MS-B86bl gives a film, in (001) orientation, of WAl (thickness ~11 Å, Si replacing the outermost Al atoms) a WF of 3.65 eV.
DFT-LDA predicts that YSc2Al(110) surface [No. 99] (11.7 Å thick film) has a WF of 2.76 eV.
r2SCAN+SOC predicts that In2Ga2PSb3(11-20) surface [No. 166] (7.9 Å thick film) has a WF of 4.55 eV.
MVS gives a (101) film of Ca2ScPd3 (about 10 Å thick (on the ordered crystal's own axes)) a WF of 3.24 eV.